Simulation summary

* a-SnO2–Ga2O3–In2O3–ZnO (49.4 mol% SnO2, 16.9 mol% Ga2O3, 13 mol% In2O3, 20.8 mol% ZnO): r²SCAN+rVV10 (remark: a learned potential made the glass) mean Born charge (Ga) 3.02 e, mean Born charge (In) 3.32 e, mean Born charge (O) -2.08 e, mean Born charge (Sn) 4.04 e, mean Born charge (Zn) 2.24 e